First-principles data

Q: What does HSE06 hybrid DFT give for Au_Mo point defect in suspended monolayer 2H-MoS$_2$ (remark: the spin is unsure; such sites, shapes and spins missed their lab check)?
A: The total spin moment, charge state 0 is 3 μB.

Task: estimate the HSE06 hybrid DFT result for oxygen-vacancy–hydrogen complex near the interface of an amorphous HfO$_2$ film on amorphous SiO$_2$ (1.2 Å from interface 1 on the amorphous HfO$_2$ side) (remark: one site in one model; the passivant doesn't stay bonded at the defect).
Answer: net spin magnetic moment in charge state +3 0.00 μB, shortest interatomic distance from the H atom to a bonded neighbour, O, charge state +3 0.967 Å and Q(H) from IAO analysis, charge state +3 0.40 e